Simulation summary

## FeRu2O6 (P4_2/mnm, tetragonal)
r2SCAN+U results
percentage of solar radiation absorbed by an opaque slab: 63 %
visible transmittance T_vis at a film thickness of 10 nm: 40 %
hyperbolic window width: 0.00 eV
average interband dielectric loss factor ε″ over the 800–2500 nm band: 8.6

## Ba5Si2Bi (I4/mcm, tetragonal)
DFT-r2SCAN results
electron occupation of the 6p subshell per bismuth atom: 4.9
bismuth 6p band centre (filled states only, Fermi level at zero): -2.09 eV

## SrPuH2Cl8 (C2/m, monoclinic)
r2SCAN+rVV10 results
electron occupation of the 6d subshell per plutonium atom: 2.2
electron occupation of the 5f subshell per plutonium atom: 4.9
band center ε_5f − E_VBM of occupied Pu states: -1.09 eV
electron occupation of the 1s subshell per hydrogen atom: 0.4
band center ε_1s − E_VBM of occupied H states: -5.66 eV
electron occupation of the 3p subshell per chlorine atom: 5.4

## YSc2MgPt4 (R-3m)
DFT-r2SCAN results
real part of the dielectric function at 633 nm: -7.8
imaginary permittivity ε″ at 633 nm: 11

## C12H16FeN2O8 (C2/m)
r2SCAN+rVV10 results
EFG tensor eigenvalue V_zz for N: -7.16 ×10²¹ V/m²
asymmetry parameter of the electric field gradient at N: 0.16
N quadrupolar coupling constant C_Q (absolute value): 3.54 MHz
maximum nitrogen nuclear quadrupole resonance (NQR) frequency: 2.80 MHz
EFG tensor eigenvalue V_zz for Fe: 18.8 ×10²¹ V/m²
asymmetry parameter of the electric field gradient at Fe: 0.37

## Sc3RhS6 (R-3)
r2SCAN shifted to the HSE06 gap results
static refractive index n(0): 3.17
clamped-ion dielectric permittivity ε(∞): 10.0
index of refraction at 589 nm: 3.48
long-wavelength refractive-index anisotropy: 0.156
birefringence Δn at 589 nm: 1.245
lowest photon energy with direct absorption coefficient α_dir ≥ 1 μm⁻¹: 1.67 eV

## HgNp2Br6 (P-31m)
r2SCAN+rVV10 results
heat of formation: -1.56 eV per atom

## Au5GaSb (P4/mmm)
DFT-r2SCAN results
Au 5d PDOS at E_F (states/eV/Au atom): 0.099
Ga 4s PDOS at E_F (states/eV/Ga atom): 0.14
Ga 4p PDOS at E_F (states/eV/Ga atom): 0.35
Sb 5s PDOS at E_F (states/eV/Sb atom): 0.034
Sb 5p PDOS at E_F (states/eV/Sb atom): 0.56

## Ta2Co2Zn (P4/mbm)
DFT-r2SCAN results
unscreened intraband plasma energy: 2.92 eV
lowest of the three principal unscreened plasma energies: 2.53 eV
energy of the lowest-lying plasmon: 18.32 eV
percentage of solar radiation absorbed by an opaque slab: 44 %
visible transmittance T_vis at a film thickness of 10 nm: 18 %
hyperbolic window width: 0.00 eV

## MgTi2Pt4Zn (R-3m, rhombohedral)
DFT-r2SCAN results
reflectivity at 450 nm: 40 %
reflectivity at 550 nm: 44 %
reflectivity at 633 nm: 50 %
reflectivity at 650 nm: 49 %

## Ca2Ni2Zn3 (C2/m, monoclinic)
DFT-r2SCAN results
Ca 3d PDOS at E_F (states/eV/Ca atom): 0.42
Ni 3d PDOS at E_F (states/eV/Ni atom): 0.50
Zn 3d PDOS at E_F (states/eV/Zn atom): 0.011

## V2Zn (Fmmm, orthorhombic)
DFT-r2SCAN results
Drude plasma energy ħΩ_p: 4.92 eV
r.m.s. Fermi speed: 4.28 ×10⁵ m/s
ρ_0λ product: 9.57 ×10⁻¹⁶ Ω m²
minimum plasma frequency: 3.56 eV
maximum plasma frequency: 5.75 eV
product of resistivity and electron mean free path along the most favourable axis: 7.05 ×10⁻¹⁶ Ω m²

## Pt2Te3S (C2/m)
r2SCAN+rVV10 results
abs. cross section per particle volume (small sphere in water, 400–700 nm): 14 μm²/μm³
abs. cross section per particle volume (small sphere in water, 700–1350 nm): 3.5 μm²/μm³

## HfSnS4 (C2/m)
r2SCAN+rVV10 results
electron occupation of the 5d subshell per hafnium atom: 2.5
electron occupation of the 5s subshell per tin atom: 1.1
band center ε_5s − E_VBM of occupied Sn states: -8.10 eV
electron occupation of the 5p subshell per tin atom: 2.0
electron occupation of the 3p subshell per sulfur atom: 4.6
band center ε_3p − E_VBM of occupied S states: -2.27 eV

## NaGaGe2O6 pyroxene
DFT-r2SCAN results
effective electron mass at 6° to the a* axis: 0.33 mₑ
conduction-band effective mass normal to that direction: 0.36 mₑ

## natrochalcite-type NaNi2H3S2O10
DFT-HSE06 results
theoretical E_gap: 5.10 eV

## Fr5IrO6 (C2/m, monoclinic)
DFT-r2SCAN results
Ir 5d PDOS at E_F (states/eV/Ir atom): 1.71
O 2p PDOS at E_F (states/eV/O atom): 0.53

## Ca3Ga2Si3 (Cmcm, orthorhombic)
DFT-r2SCAN results
density of electronic states at ε_F: 0.42 per eV per atom

## CsCuVCl6 (C2)
r2SCAN+U+rVV10 results
magnetization M: 0.11 μ_B/atom

## RbHgSbCl6 (P312, trigonal)
r2SCAN+rVV10 results
heat of formation: -1.25 eV per atom

## LaPd4Zn8 (I4/mmm)
DFT-r2SCAN results
La 5d PDOS at E_F (states/eV/La atom): 1.61
La 4f PDOS at E_F (states/eV/La atom): 0.077
Pd 4d PDOS at E_F (states/eV/Pd atom): 0.21
Zn 3d PDOS at E_F (states/eV/Zn atom): 0.011

## TlPbTiBr6 (P1, triclinic)
r2SCAN+U+rVV10 results
effective mass of electrons: 7.40 mₑ

## low cristobalite (silica)
r2SCAN shifted to the HSE06 gap results
lowest photon energy with direct absorption coefficient α_dir ≥ 1 μm⁻¹: 9.15 eV
theoretical blueshift of the absorption onset from the bandgap: 1.65 eV
lowest photon energy with direct absorption coefficient α_dir ≥ 10 μm⁻¹: 9.55 eV
α_dir(589 nm): 0.00 per μm
ideal solar conversion efficiency of a 0.5 micron thick PV cell without phonon-assisted absorption: 0.0 %

## Ag2Cr3SbS8 (R-3m, rhombohedral)
DFT-r2SCAN results
elastic tensor component C11: 125 GPa
elastic tensor component C12: 59.3 GPa
elastic tensor component C13: 57.7 GPa
elastic tensor component C33: 153 GPa
elastic tensor component C44: 30.1 GPa
elastic tensor component C14: 8.4 GPa

## VFeBeAl (F-43m, cubic)
r2SCAN shifted to the HSE06 gap results
α_dir(589 nm): 78 per μm
ideal solar conversion efficiency of a 0.5 micron thick PV cell without phonon-assisted absorption: 19.9 %

## K3PuO4(OH)2·2H2O (P2_1/c, monoclinic)
DFT-r2SCAN results
conduction-band effective mass along b: 26 mₑ
m_e*[001]: 32 mₑ

## TlNp2Br6 (C2/m)
DFT-HSE06 results
theoretical E_gap: 1.05 eV

## Ra2AmWO6 (Fm-3m, cubic)
r2SCAN+U results
Bader volume averaged over Ra sites: 26.2 Å³
Bader volume averaged over Am sites: 17.6 Å³
Bader volume averaged over W sites: 9.1 Å³
Bader volume averaged over O sites: 13.7 Å³

## CuZr6N4 (Cmcm)
DFT-r2SCAN results
unscreened intraband plasma energy: 2.90 eV
lowest of the three principal unscreened plasma energies: 2.67 eV
energy of the lowest-lying plasmon: 15.70 eV
−Re(ε)/Im(ε) at a wavelength of 633 nm: 0.24
percentage of solar radiation absorbed by an opaque slab: 42 %
visible transmittance T_vis at a film thickness of 10 nm: 28 %

## ScNi5 (Cmmm)
DFT-r2SCAN results
electron occupation of the 3d subshell per scandium atom: 2.1
scandium 3d band centre (filled states only, Fermi level at zero): -2.69 eV
electron occupation of the 3d subshell per nickel atom: 8.8
nickel 3d band centre (filled states only, Fermi level at zero): -2.07 eV

## Na2MnSe3 (C2/m)
DFT-r2SCAN results
electron occupation of the 3d subshell per manganese atom: 5.3
band center ε_3d − E_VBM of occupied Mn states: -3.11 eV
electron occupation of the 4p subshell per selenium atom: 4.8
band center ε_4p − E_VBM of occupied Se states: -2.20 eV

## PdCu2Au6 (C2/m, monoclinic)
DFT-r2SCAN results
elastic tensor component C11: 206 GPa
elastic tensor component C12: 141 GPa
elastic tensor component C13: 131 GPa
elastic tensor component C22: 191 GPa
elastic tensor component C23: 156 GPa
elastic tensor component C33: 182 GPa